At the SOGGA level, rhombohedral strontium hexafluorotitanate (R-3m) (biaxially strained by -0.75% in the (0001) plane) (remark: without LO-TO splitting) shows a highest optical phonon frequency at Γ of 624 cm-1. At the r2SCAN level, rhombohedral LiAgPb2I6 (R3) (under 8 GPa pressure) shows a static ε_r of 13.4. At the PBEsol level, monoclinic Zr2V2CN (P2/m) shows a mean V-site bond distance (CN = 3) of 2.014 Å. According to r2SCAN, monoclinic NaLa2CsTe4 (P2/m) (in the NaLa2TlTe4 lattice) (remark: without LO-TO splitting) has a highest optical phonon frequency at Γ of 160 cm-1.